crystal	space group	system	functional	distance between Os and its closest neighboring atom at the core [Å]	Löwdin charge on Os at the dislocation core [e]	core-centre distance of the minimum-energy site [Å]	excess Voronoi volume of the lowest-energy site, evaluated in the undecorated dislocation core [%]
Pt	Fm-3m	Os on Pt's site at the 1/2⟨110⟩ 60° dislocation, Burgers vector 1/2⟨110⟩, line along ⟨110⟩, glide plane (111), one defect per 8.3 Å of line	GGA-PBEsol	2.68	0.18	5.3	-1.1